Calculated properties

| compound | system | theory | remark | IIR per cell (E ⊥ surface) [km/mol] |
|---|---|---|---|---|
| bare Si(100), with buckled dimers (p(2×2)) | band of the Hf-Cl stretch of Cl bonded to Hf (the higher in wavenumber of 2 such; one mode per cell) at the reacting site before the step HfCl3* → HfCl2* + Cl* (earlier: HfCl4 dissociates at its bond to Cl), 1.2 nm² cell | rev-vdW-DF2 | not checked against measurements | 17 |